Calculated properties

Q: What does ωB97M-V//ωB97X-D3(BJ) give for the gas-phase dissociative ionization e⁻ + SiMe2(SiMe3) → SiMe(SiMe3) + CH3⁺ + 2 e⁻ (remark: not checked against measurements)?
A: The thermochemical threshold at 0 K is 12.58 eV.

Q: What does ωB97M-V//ωB97X-D3(BJ) give for the gas-phase ion-pair formation e⁻ + InF3 → InF2⁺ + F⁻ + e⁻ (remark: not checked against measurements)?
A: The thermochemical threshold at 0 K is 10.01 eV.